Simulation summary

Cl5K2LiPu (Cmc21, orthorhombic) was studied in r2SCAN+U, where its Li-site Vzz equals 0.108 ×10²¹ V/m², its η of the EFG at Li equals 0.39, its absolute value of eQV_zz/h at the lithium nucleus equals 0.105 MHz and its highest zero-field quadrupole resonance frequency of the Li nuclei equals 0.054 MHz.
Within r²SCAN, Ta4ZnC2As (P-6m2) is found to have an As-site Vzz of -0.16 ×10²¹ V/m², a η of the EFG at As of 0.00, an absolute value of eQV_zz/h at the arsenic nucleus of 1.18 MHz and a highest zero-field quadrupole resonance frequency of the As nuclei of 0.592 MHz.
Au2BaS3SeSi (P1, triclinic) was studied in r2SCAN+rVV10, where its Se-site Vzz equals -25.5 ×10²¹ V/m² and its η of the EFG at Se equals 0.60.
AlCrO6Y2 (P21/c, monoclinic) was studied in r2SCAN+U, where its Cr-site Vzz equals 0.78 ×10²¹ V/m², its η of the EFG at Cr equals 0.47, its absolute value of eQV_zz/h at the chromium nucleus equals 2.84 MHz and its highest zero-field quadrupole resonance frequency of the Cr nuclei equals 1.47 MHz.
Within r2SCAN+rVV10, GeTe3Tl2 (Pnma, orthorhombic) is found to have a Ge-site Vzz of 3.49 ×10²¹ V/m², a η of the EFG at Ge of 0.45, an absolute value of eQV_zz/h at the germanium nucleus of 16.5 MHz and a highest zero-field quadrupole resonance frequency of the Ge nuclei of 2.71 MHz.
Within r²SCAN, Bi(SeO3)Cl (P212121) is found to have a Cl-site Vzz of -7.59 ×10²¹ V/m², a η of the EFG at Cl of 0.90, an absolute value of eQV_zz/h at the chlorine nucleus of 15.0 MHz and a highest zero-field quadrupole resonance frequency of the Cl nuclei of 8.44 MHz.
Within r2SCAN+rVV10, C18H22N2O6 (C2, monoclinic) is found to have a N-site Vzz of -7.69 ×10²¹ V/m², a η of the EFG at N of 0.08, an absolute value of eQV_zz/h at the nitrogen nucleus of 3.80 MHz and a highest zero-field quadrupole resonance frequency of the N nuclei of 2.93 MHz.
MnP2Sc6 (P-62m, hexagonal) was studied in r²SCAN, where its Mn-site Vzz equals 1.18 ×10²¹ V/m², its η of the EFG at Mn equals 0.00, its absolute value of eQV_zz/h at the manganese nucleus equals 9.45 MHz, its highest zero-field quadrupole resonance frequency of the Mn nuclei equals 2.84 MHz, its P-site Vzz equals 1.03 ×10²¹ V/m² and its η of the EFG at P equals 0.00.